Calculated properties

Calculations on La4CTe [C2/c] with r2SCAN meta-GGA yield a states at Fermi level with spin-orbit coupling of 0.71 per eV per atom.